DFT results

orthorhombic La₆ZnIn₅ in No. 65 was studied in r2SCAN, where its permittivity at 633 nm (ε1) equals -1.6 and its permittivity at 633 nm (ε2) equals 22.
orthorhombic Ba₇In₄Ge₉ in No. 42 was studied in r2SCAN, where its resistivity times mean free path along worst axis equals 91.8 ×10⁻¹⁶ Ω m².
tetragonal TiFe₂Zn in No. 123 was studied in r2SCAN, where its electrons per atom (filled shells, Ti 3d) equals 3.1, its band centre from the Fermi level (filled shells, Ti 3d) equals -2.20 eV, its electrons per atom (filled shells, Fe 3d) equals 6.9, its band centre from the Fermi level (filled shells, Fe 3d) equals -2.48 eV, its electrons per atom (filled shells, Zn 3d) equals 9.9 and its band centre from the Fermi level (filled shells, Zn 3d) equals -7.58 eV.
Within r2SCAN+U shifted to the HSE06 gap, hexagonal CoAuO₂ in No. 194 is found to have a refractive index at 589 nm (across c) of 4.58 and a refractive index at 589 nm (along c) of 3.45.
Within r2SCAN+rVV10, orthorhombic C₆H₈FNO₂ in No. 19 is found to have an electrons per atom (filled shells, C 2p) of 2.6, a band centre from the valence band top (filled shells, C 2p) of -5.34 eV, an electrons per atom (filled shells, H 1s) of 0.7, a band centre from the valence band top (filled shells, H 1s) of -5.73 eV, an electrons per atom (filled shells, O 2p) of 4.5 and a band centre from the valence band top (filled shells, O 2p) of -3.61 eV.
Within r2SCAN, cubic TaCoGe in No. 216 is found to have a distance to the next valence band of 0.00 eV.
Within r2SCAN, monoclinic TiV₆Mn₂ in No. 12 is found to have an absorption of a small sphere in water (400 to 700 nm) of 9.0 μm²/μm³ and an absorption of a small sphere in water (700 to 1350 nm) of 3.9 μm²/μm³.
Within r2SCAN, monoclinic CuCrZrS₄ in No. 3 is found to have a Neel temperature of 44 K, a mean field temperature of 85 K, a Curie Weiss temperature of 67 K, a magnon bandwidth of 22 meV, a fastest magnon speed of 2.6 km/s and a slowest magnon speed of 0.83 km/s.